Calculated properties

## Sc6IrPd5 (space group Cmmm, orthorhombic)
r2SCAN meta-GGA results
average Bader volume per Sc atom: 10.6 Å3
average Bader volume per Ir atom: 27.4 Å3
average Bader volume per Pd atom: 24.1 Å3

## Y3CuGa3Ge2 (space group P-62m, hexagonal)
r2SCAN meta-GGA results
average Bader volume per Y atom: 15.9 Å3
average Bader volume per Cu atom: 16.6 Å3
average Bader volume per Ga atom: 19.8 Å3
average Bader volume per Ge atom: 26.3 Å3

## K2CaThS4 (space group P2/m)
r2SCAN+rVV10 results
average Bader volume per K atom: 21.1 Å3
average Bader volume per Ca atom: 13.6 Å3
average Bader volume per Th atom: 21.0 Å3
average Bader volume per S atom: 35.0 Å3

## CsTl(SO4)2 (space group P-3, trigonal)
r2SCAN meta-GGA results
average Bader volume per Cs atom: 36.5 Å3
average Bader volume per Tl atom: 15.1 Å3
average Bader volume per S atom: 3.6 Å3
average Bader volume per O atom: 16.3 Å3